free pair of neutral helium and titanium atoms, lowest electronic state found, head-on collision, by centre-of-mass energy; scalar-relativistic MP2 (remark: not checked against measurements); distance of closest approach (at 1 eV): 1.793 Å; distance of closest approach (at 3 eV): 1.374 Å; distance of closest approach (at 10 eV): 1.079 Å; distance of closest approach (at 30 eV): 0.815 Å; distance of closest approach (at 100 eV): 0.547 Å; distance of closest approach (at 300 eV): 0.3667 Å
anatase cell of 8 TiO<sub>2</sub> units in which erbium replaces 2 of the titanium atoms and 1 oxygen atom is missing, lowest arrangement found, stress-free, space group P1, the ideal anatase cell's axes a ≤ b, single domain at 0 K and fixed strain; LDA (remark: the same calculation in r2SCAN+rVV10 missed its lab check; the anatase cell is probably only metastable; the anatase cell is partly reconstructed); permittivity between fields of ±1 MV/cm (along b): 21.8; polarization induced by 1 MV/cm (along b, in the stiffer sense): 1.82 μC/cm²; energy density stored at 1 MV/cm (along b, in the stiffer sense): 0.90 J/cm³; polarization induced by 1 MV/cm (along b, in the softer sense): 1.86 μC/cm²; energy density stored at 1 MV/cm (along b, in the softer sense): 0.93 J/cm³
loss of a C atom from CNH<sub>2</sub>* to the Al/Rh-terminated RhAl(110) surface, leaving NH<sub>2</sub>* + C*; RPBE//rev-vdW-DF2 (remark: not checked against measurements); reaction energy (each species adsorbed separately): 1.23 eV
reaction Ti(N(CH3)2)3(Cp)* → Ti(N(CH3)2)2(Cp)* + N(CH3)2* on Al-terminated Al3Ti(110); harmonic transition-state theory on RPBE//rev-vdW-DF2; log10 of the backward rate constant in s⁻¹ (300 °C, per site at unit coverages): -3.8; log10 of the reaction probability per collision from the gas (300 °C): -22.2
gas-phase formation of Rh(CH<sub>2</sub>CHCH<sub>2</sub>)<sub>2</sub>(OOH) and CH<sub>3</sub>CHCH<sub>2</sub> from Rh(CH<sub>2</sub>CHCH<sub>2</sub>)<sub>3</sub> and H<sub>2</sub>O<sub>2</sub> by protonolysis; PBE0-D3(BJ)//ωB97X-D3(BJ) (remark: the same calculation in ωB97M-V missed its lab check on transition metals' reaction enthalpies); reaction enthalpy at 298 K: 37.7 kJ/mol
geminal-silanol-terminated α-quartz SiO<sub>2</sub>(0001) (9.7 OH nm⁻²), etch step (*O)SiCl3 + HF(g) → *OH + SiCl3F(g) (HF breaking the last Si-O back bond; once the site has reacted with 1 HCl), 1.44 nm² cell; rev-vdW-DF2//r²SCAN+rVV10 (remark: not checked against measurements); adsorption energy before reaction (negative if bound): -0.42 eV; reaction energy (from the separated reactants to the separated products): -0.54 eV; reaction energy (from the separated reactants to the adsorbed products, before desorption): -0.96 eV; desorption energy of the gaseous product: 0.42 eV
reaction SiH2OCH(CH2N(CH3)2)(CH3)* → SiHOCH(CH2N(CH3)2)(CH3)* + H* on Ni/Si-terminated NiSi(010) (axes b < a < c); rev-vdW-DF2 (remark: further bonds break past the saddle); Si-H distance in the transition state (breaking bond): 2.33 Å; magnitude of the transition state's imaginary frequency (rigid slab): 357 cm-1; net Bader charge on the adsorbate in the transition state: -0.39 e; zero-point correction to the forward barrier: -0.05 eV
cubic Ir (Fm-3m), step running along the [011] direction on the (100) facet, unreconstructed, one layer high, from the vicinal (7 -1 1) surface with terraces 9.5 Å wide, for the Ir atom with 10 neighbours within 3.25 Å; PBEsol; outward displacement from the bulk site (normal to the vicinal surface): 0.06 Å; mean change in its bond lengths from the bulk: -0.4 %; centre of its occupied d states (relative to the Fermi level): -3.38 eV
gas-phase ion-pair formation e⁻ + SiMe(OMe)3 → SiMe(OMe)2⁺ + OCH3⁻ + e⁻; B2GP-PLYP-D3(BJ)//ωB97X-D3(BJ) (remark: not checked against measurements); thermochemical threshold energy at 0 K: 9.59 eV
fluorinated alpha-Al<sub>2</sub>O<sub>3</sub>(0001), 15.3 F/nm², reaction Al(acnac)* + F* + Hacnac(g) → Al(acnac)2* + HF(g) (acnac = 4-iminopent-2-en-2-olate) at a top Al atom (originally bonded to 3 O and 3 F), 1.37 nm² cell; r²SCAN+rVV10 (remark: not checked against measurements; a state may be metastable; crowded by its periodic images); reaction energy of the ligand's uptake: 0.04 eV
Mo substituted at the Ni position in non-crystalline Ni<sub>50</sub>Zr<sub>50</sub>, mean over sites; r2SCAN (remark: this method missed its lab check; a learned potential made the glass; only 1 site gave a value; sites were chosen for an easy hop of the host's atom); activation energy of the vacancy hop relative to Ni's own (barrier difference less binding): 0.08 eV
a-Si<sub>3</sub>N<sub>4</sub> slab terminated by NH<sub>2</sub> (4.3 nm⁻²) and NH (4.3 nm⁻²), HfCl4 adsorbed on a full inhibitor layer of CF3COOH (bound by CF3COOH + NH2* → C2O2F3* + NH3; 3.4 per nm²), 1.16 nm² cell, gas at 10 Pa; transition-state theory on ωB97M-V//r²SCAN+rVV10 (remark: not checked against measurements; one patch of a glass that a learned potential made; the slab has a lower form; with estimated vibrations); log10 of the equilibrium fractional coverage by the intact molecule, ignoring reactions (250 °C): -2.8